Computed values

Calculations on ZnSiO3 (space group Cm) (biaxially strained by -2% in the (001) plane) with PBE+D4 (remark: doubtful) yield a direction-averaged hole mass mh (harmonic mean) of 1.451 m_e.
With PBE, we obtain for Ag2TlPS4 (space group I-42m) (remark: doubtful) a direction-averaged hole mass mh (harmonic mean) of 0.575 m_e.
Calculations on Ti2ZrCa3O9 (space group P4/mmm) with PBEsol yield a direction-averaged hole mass mh (harmonic mean) of 1.614 m_e.
With WC, we obtain for ordered CdS0.2Se0.8 (space group I-4m2) a direction-averaged hole mass mh (harmonic mean) of 0.173 m_e.
With PBEsol, we obtain for TiZrBa2O6 (space group P4/mmm) (remark: doubtful) a direction-averaged hole mass mh (harmonic mean) of 1.218 m_e.
Calculations on ordered Sc0.6In0.4N (space group I4/mmm) with PBEsol yield a direction-averaged hole mass mh (harmonic mean) of 0.526 m_e.
With LDA, we obtain for Mg3CdS3Te (space group P3m1) (biaxially strained by +2% in the (0001) plane) a direction-averaged hole mass mh (harmonic mean) of 0.443 m_e.
With PBE+D3, we obtain for Na7KB4O10 (space group P1) (remark: doubtful) a direction-averaged hole mass mh (harmonic mean) of 5.628 m_e.
Calculations on ScSb3Se4Te2 (space group R3m) (under uniaxial strain of +2% in the [0001] direction) with PBE+D3(BJ) yield a direction-averaged hole mass mh (harmonic mean) of 0.152 m_e.
Calculations on Na2SiO3 (space group Cmc21) with r2SCAN+D4 (remark: doubtful) yield a direction-averaged hole mass mh (harmonic mean) of 3.275 m_e.
With LDA, we obtain for Ti2ZrPb3O9 (space group P4mm) (under uniaxial strain of +0.5% in the [001] direction) a direction-averaged hole mass mh (harmonic mean) of 0.478 m_e.
Calculations on Mg2SnSiO6 (space group R3) with PBE yield a direction-averaged hole mass mh (harmonic mean) of 2.157 m_e.
With PBE, we obtain for NbVTa2O10 (space group Amm2) (remark: doubtful) a direction-averaged hole mass mh (harmonic mean) of 4.667 m_e.
Calculations on vacancy-ordered double perovskite SnCs2I6 with PBE (remark: doubtful: the gap is so narrow that the bands may be inverted) yield a direction-averaged hole mass mh (harmonic mean) of 0.997 m_e.
With PBE, we obtain for SrLa2SnO6 (space group R32) (remark: doubtful) a direction-averaged hole mass mh (harmonic mean) of 3.082 m_e.
Calculations on Si3GeN4SeO (space group P1) (-1.5% biaxial strain in the (100) plane) with PBE (remark: doubtful) yield a direction-averaged hole mass mh (harmonic mean) of 1.874 m_e.
Calculations on a sheet of GeBiInSe4 with LDA (remark: doubtful: the gap is so narrow that the bands may be inverted) yield a direction-averaged hole mass mh (harmonic mean) of 0.536 m_e.
With PBE, we obtain for TiTlCsCl6 (space group P3m1) (remark: doubtful) a direction-averaged hole mass mh (harmonic mean) of 3.152 m_e.
Calculations on Y2GeSiO7 (space group Cm) (biaxially strained by +2% in the (001) plane) with WC (remark: doubtful) yield a direction-averaged hole mass mh (harmonic mean) of 2.342 m_e.
Calculations on ordered AlAs0.5P0.5 (space group R3m) with PBEsol yield a direction-averaged hole mass mh (harmonic mean) of 0.278 m_e, a polycrystalline shear modulus in the Voigt-Reuss-Hill approximation of 42.51 GPa, a Hill-averaged Young's modulus of 108.2 GPa, an elastic stiffness constant C11 of 144.3 GPa and an elastic stiffness constant C12 of 51.19 GPa.
Calculations on AlB3N2P2 (space group R3m) (P = 9 GPa) with GFN1-xTB (tight binding) yield a direction-averaged hole mass mh (harmonic mean) of 0.353 m_e.
Calculations on SnPtS2Se2 (space group P2/m) with rev-vdW-DF2 yield a direction-averaged hole mass mh (harmonic mean) of 0.251 m_e.
Calculations on AlScO3 (space group I4/mcm) with revPBE (remark: doubtful) yield a direction-averaged hole mass mh (harmonic mean) of 1.125 m_e.
With PBEsol, we obtain for ordered Ga0.5Al0.5N (space group C2) a direction-averaged hole mass mh (harmonic mean) of 0.473 m_e.
Calculations on SnMg4SiO8 (space group P3m1) (under uniaxial strain of +1% in the [0001] direction) with revTPSS yield a direction-averaged hole mass mh (harmonic mean) of 3.343 m_e, an E_strained − E_unstrained of 0.845 meV per atom and an axial stress under uniaxial loading (tensile positive) of 2.656 GPa.
Calculations on fluorite TiO2 (space group Fm-3m) with LAK yield a direction-averaged hole mass mh (harmonic mean) of 0.582 m_e. Experiment gives TiO2 (anatase, I41/amd) a hole mass of 0.8 m_e (298 K).
Calculations on In2Al3As5 (space group C2) with PBE yield a direction-averaged hole mass mh (harmonic mean) of 0.164 m_e.
Calculations on K3B2Ta2NbO12 (space group Amm2) with PBEsol (remark: doubtful) yield a direction-averaged hole mass mh (harmonic mean) of 3.061 m_e.
Calculations on ordered In0.5Al0.5N (space group P3m1) (biaxially strained by +1% in the (0001) plane) with r2SCAN+D3(BJ) yield a direction-averaged hole mass mh (harmonic mean) of 0.498 m_e, an E_strained − E_unstrained of 2.623 meV per atom and an average of the two in-plane principal stresses (tension taken as positive) of 3.238 GPa.
Calculations on Ti3CaSr2O9 (space group P4/mmm) (P = 1.5 GPa) with PBEsol (remark: doubtful) yield a direction-averaged hole mass mh (harmonic mean) of 1.121 m_e.
Calculations on Li2SeO4 (space group Cmcm) with PBEsol yield a direction-averaged hole mass mh (harmonic mean) of 2.304 m_e, a polycrystalline shear modulus in the Voigt-Reuss-Hill approximation of 25.52 GPa, a Hill-averaged Young's modulus of 66.20 GPa, a VRH Poisson's ratio of 0.297 and a longitudinal sound velocity vl (polycrystalline) of 5.079 km/s.
With vdW-DF-cx, we obtain for MgZnO2 (space group Pm) (-2% biaxial strain in the (010) plane) a direction-averaged hole mass mh (harmonic mean) of 0.946 m_e.